Calculated properties

MgI2 in R-3m by r2SCAN+D3(BJ) -> lowest zone-center optical phonon frequency (negative if imaginary) 65.33 1/cm, isotropic average of the lattice thermal conductivity tensor at room temperature 2.759 W/m-K, in-plane (⊥ c) lattice thermal conductivity at room temperature 3.851 W/m-K, Tr(κL)/3 at room temperature with zero isotopic mass variance 2.761 W/m-K
Sc2Zn3O6 in R3m by PET-OMat-S (machine-learned potential) -> lowest zone-center optical phonon frequency (negative if imaginary) 63.68 1/cm, isotropic average of the lattice thermal conductivity tensor at room temperature 9.177 W/m-K, in-plane (⊥ c) lattice thermal conductivity at room temperature 10.44 W/m-K, c-axis lattice thermal conductivity at room temperature 6.657 W/m-K, Tr(κL)/3 at room temperature with zero isotopic mass variance 9.365 W/m-K
SnZnRb2Te4 in I-42m, on the lattice of Rb2ZnGeTe4 by PBE0 -> lowest zone-center optical phonon frequency (negative if imaginary) 46.79 1/cm
GeSiS4 in I-4 by DFT-LDA -> lowest zone-center optical phonon frequency (negative if imaginary) 105.4 1/cm
RbCsGeBr4 in I4mm, -1% biaxial strain in the (110) plane by DFT (PBEsol) -> lowest zone-center optical phonon frequency (negative if imaginary) 26.41 1/cm
H3F2 in P1, at 4.5 GPa by r2SCAN+D3(BJ) -> lowest zone-center optical phonon frequency (negative if imaginary) 68.89 1/cm
B2NP in P-4m2, +3% biaxial strain in the (110) plane by GFN1-xTB (tight binding) -> lowest zone-center optical phonon frequency (negative if imaginary) 229.7 1/cm
Al2ZnO4 spinel, -3% biaxial strain in the (110) plane by r2SCAN meta-GGA -> lowest zone-center optical phonon frequency (negative if imaginary) 195.5 1/cm, mean electronic dielectric constant ε∞ 3.199, mean long-wavelength refractive index 1.789 [experiment: unstrained Al2ZnO4 (spinel, Fd-3m): refractive index 1.805 (at 589 nm, artificial)]
SnGeSi in Imm2 by DFT (PBEsol) -> lowest zone-center optical phonon frequency (negative if imaginary) 49.30 1/cm
SnCl3 in C2/m, at 2 GPa by r2SCAN+D3(BJ) (remark: doubtful: the cells may differ in a second way, such as a distortion that only some of them made, so their differences needn't come from the stated change) -> lowest zone-center optical phonon frequency (negative if imaginary) 29.29 1/cm
L12 Zn3Nb in Pm-3m by DFT (PBEsol) -> lowest zone-center optical phonon frequency (negative if imaginary) 147.7 1/cm
BeHgZn3S3Te2 in Cm by HSE06 hybrid DFT -> lowest zone-center optical phonon frequency (negative if imaginary) 30.61 1/cm
NaBrF2 in P63/mmc by r2SCAN meta-GGA -> lowest zone-center optical phonon frequency (negative if imaginary) -42.76 1/cm, mean electronic dielectric constant ε∞ 2.361, mean long-wavelength refractive index 1.537
SnFeCo2 in P4/mmm by r2SCAN meta-GGA -> lowest zone-center optical phonon frequency (negative if imaginary) 127.2 1/cm
Li2ThSr2Te5 in C2/m by SevenNet-l3i5 (machine-learned potential) -> lowest zone-center optical phonon frequency (negative if imaginary) 35.49 1/cm
Cd5Sr in P6/mmm by DFT (PBEsol) -> lowest zone-center optical phonon frequency (negative if imaginary) 42.21 1/cm
Al6P5As in Pmm2 by GFN1-xTB (tight binding) -> lowest zone-center optical phonon frequency (negative if imaginary) 68.96 1/cm
Ca6S5Te in C2/m by HSE06 hybrid DFT -> lowest zone-center optical phonon frequency (negative if imaginary) 100.2 1/cm
GaSBr in C2/m, on the lattice of AlSBr by BEEF-vdW -> lowest zone-center optical phonon frequency (negative if imaginary) 27.75 1/cm
V4W in R-3m by HSE06 hybrid DFT -> lowest zone-center optical phonon frequency (negative if imaginary) 178.7 1/cm
Ga2SeTe2 in Imm2, at 4 GPa by DFT (PBEsol) -> lowest zone-center optical phonon frequency (negative if imaginary) 46.55 1/cm, isotropic average of the lattice thermal conductivity tensor at room temperature 3.203 W/m-K, Tr(κL)/3 at room temperature with zero isotopic mass variance 3.255 W/m-K
AuBaBSe3 in C2/m, at 6 GPa by MACE-MPA-0 (machine-learned potential) -> lowest zone-center optical phonon frequency (negative if imaginary) 31.87 1/cm
ZnNa2KH5 in Immm, -1.5% biaxial strain in the (001) plane by DFT (PBEsol) -> lowest zone-center optical phonon frequency (negative if imaginary) 86.92 1/cm, mean electronic dielectric constant ε∞ 4.507, mean long-wavelength refractive index 2.123
Sc2ZnO4 in Fd-3m by r2SCAN meta-GGA -> lowest zone-center optical phonon frequency (negative if imaginary) 117.3 1/cm, isotropic average of the lattice thermal conductivity tensor at room temperature 15.82 W/m-K, Tr(κL)/3 at room temperature with zero isotopic mass variance 16.00 W/m-K